Computed values

According to r2SCAN + harmonic transition-state theory, an N dangling bond (backed by two Si) near the interface of SiO2 on Si3N4 (4.9 Å into the amorphous Si3N4 from interface 1, total charge +1, reaction: N-H → bare N + H on a nearby anion) (remark: one path at one site in one model; the products have a lower arrangement; only H's modes are counted; no tunnelling; not checked against measurements) has a deuterium kinetic isotope effect (kH/kD) for the backward reaction at 125 °C of 3.7 and a deuterium kinetic isotope effect (kH/kD) for the backward reaction at 400 °C of 2.3.